DFT results

Q: What does r²SCAN+rVV10 give for AgHg3Cl8 [P-1]?
A: The theoretical density is 5.33 g/cc, the formation energy with respect to competing phases is 18 meV/atom and the atomization energy per atom is 2.08 eV per atom.

Task: estimate the DFT (r2SCAN) result for TbFeAl [Amm2].
Answer: ΔE_f -0.3 eV per atom

Task: estimate the r²SCAN+rVV10 result for a (001) slab of Ca2HgZn2Se5 [I-4m2] (remark: may be polar).
Answer: surface formation energy 1.4 J/m²

Task: estimate the DFT (r2SCAN) result for Ba2ThHf6O16 [R-3].
Answer: theoretical density 8.98 g/cc, formation energy with respect to competing phases 97 meV/atom and atomization energy per atom 7.44 eV per atom

Task: estimate the DFT (r2SCAN) result for a (010) slab of Fe3Al2Si3 [P-1] (remark: on (010), C next to Al and Fe, H to Fe).
Answer: r2SCAN energy of CH4 fragments coadsorbed on neighboring sites -0.22 eV

Q: What does r²SCAN+rVV10 give for CoGa4 [R-3m]?
A: The theoretical density is 6.88 g/cc, the formation energy with respect to competing phases is 86 meV/atom, the atomization energy per atom is 3.49 eV per atom and the DOS at the Fermi level is 0.33 per eV per atom.

Task: estimate the PBE0 result for CaLaAgF6 [P3].
Answer: ΔE_f -3.5 eV per atom

Q: What does DFT (r2SCAN) give for interstitial Cl (Cl_i) in Y3InN [Pm-3m]?
A: The binding energy of a single interstitial Cl atom is -0.04 eV, the ΔV_rel(Cl_i) is 21.2 Å³ and the difference in total cell magnetic moment (with minus without one interstitial Cl atom) is 0.00 μB.

Q: What does DFT (r2SCAN) give for a neutral Ni vacancy in Ni4Ga3Si [R3] (Ni-rich)?
A: The defect formation enthalpy ΔH_f is 1.1 eV.

Q: What does r²SCANh give for BiCuOTe [P4/nmm]?
A: The mean atomic volume is 19 A^3/atom.

Q: What does r²SCAN+rVV10 give for AgC2S2O6F6 [P-1]?
A: The maximum atomic magnetic moment μ_max is 0.48 μB, the saturation magnetization is 0.00 T and the min(E_non-FM) − E_FM is -41 meV per magnetic atom.

Task: estimate the DFT (r2SCAN) result for a (110) slab of Ag4In4(TeO4)(SeO4)7 [Cm] (remark: perhaps lowered by a distortion).
Answer: surface formation energy 0.5 J/m²

Task: estimate the r²SCAN+rVV10 result for PtIrTe3 [R-3m].
Answer: mean atomic volume 24 A^3/atom

Task: estimate the r²SCAN+rVV10 result for Mn6AlGe [C2/m].
Answer: mean atomic volume 13 A^3/atom

Task: estimate the DFT (r2SCAN) result for a (111) slab of Ir.
Answer: r2SCAN molecular adsorption energy of H2O -0.41 eV

Q: What does r²SCAN+U+rVV10 give for BiNiO4 [I4_1md]?
A: The maximum atomic magnetic moment μ_max is 1.17 μB, the saturation magnetization is 0.17 T and the min(E_non-FM) − E_FM is 42 meV per magnetic atom.

Task: estimate the hybrid DFT (HSE06) result for Cd5SeS4 [R3m].
Answer: theoretical E_g 1.7 eV

Task: estimate the DFT (r2SCAN) result for Sc3MgAg4 [R-3m].
Answer: B_0 84 GPa

Task: estimate the r²SCAN+rVV10 result for ScNbTe5 [P2_1/m].
Answer: barrier height for layer gliding 3.98 meV/Å² and interlayer sliding barrier (at the harder gap if there are two) 3.98 meV/Å²

Q: What does DFT (r2SCAN) give for a (110) slab of Sr2Ir3O8 [C2/m]?
A: The surface formation energy is 1.0 J/m².

Q: What does hybrid DFT (HSE06) give for Pb2PtO6 [P4_2/mnm]?
A: The theoretical E_g is 0.8 eV.

Task: estimate the DFT (r2SCAN) result for CuAgBe4 [F-43m].
Answer: magnetization M 0.0 μB per atom

Task: estimate the r²SCAN+D4 result for Ge2SeS [Pmc2_1].
Answer: theoretical band gap of the free-standing monolayer 1.93 eV

Q: What does DFT (r2SCAN) give for interstitial H in ZnBe3O4 [I-42m]?
A: The binding energy of a single interstitial H atom is -3.56 eV, the ΔV_rel(H_i) is 3.5 Å³ and the difference in total cell magnetic moment (with minus without one interstitial H atom) is 1 μB.

Q: What does r²SCAN+rVV10 give for CuHg2InSe4 [I-42m]?
A: The ΔE_f is -0.4 eV per atom.

Task: estimate the DFT (r2SCAN) result for a (10-11) slab of CaCu3MnRu3O12 [R-3].
Answer: r2SCAN molecular adsorption energy of H2O -0.95 eV

Q: What does hybrid DFT (HSE06) give for Ge2Te3 [P-1]?
A: The theoretical smallest valence-to-conduction band separation at the same k-point is 1.79 eV and the theoretical band gap including spin-orbit coupling is 1.62 eV.

Task: estimate the DFT (r2SCAN) result for FeV16Si7O56 [P-1].
Answer: B_0 36 GPa

Task: estimate the DFT (r2SCAN) result for DyNiZn [P-62m] (remark: 4f moments left out).
Answer: magnetization M 0.0 μB per atom

Task: estimate the DFT (r2SCAN) result for ZnSiAsP [Cc].
Answer: mean atomic volume 20 A^3/atom

Task: estimate the hybrid DFT (HSE06) result for Ba6SnNb4O18 [R-3m].
Answer: theoretical smallest valence-to-conduction band separation at the same k-point 4.76 eV

Task: estimate the DFT (r2SCAN) result for Ag2MnF6 [P-3m1].
Answer: maximum atomic magnetic moment μ_max 2.46 μB, saturation magnetization 0.00 T and min(E_non-FM) − E_FM -0.8 meV per magnetic atom